First-principles data

| compound | space group | method | result |
|---|---|---|---|
| W2RuSi3 | P3 | DFT (r2SCAN) | density 10.99 g/cm³; decomposition energy ΔE_d (compound minus competing phases) 62 meV/atom; cohesion energy 6.35 eV atom⁻¹; N(E_F) 0.44 per eV per atom |
| sodium hexafluoroantimonate (NaSbF6) | Fm-3m, cubic | DFT (r2SCAN) | density 2.98 g/cm³; decomposition energy ΔE_d (compound minus competing phases) 7 meV/atom; cohesion energy 3.84 eV atom⁻¹ |